First-principles data

TiTe2 (P63/mmc, #194) (without spin polarization) was studied in r²SCAN+rVV10, where its formation energy per atom equals -0.73 eV/atom. Experiment gives TiTe2 (P-3m1) a formation enthalpy of -50.9 kcal/mol.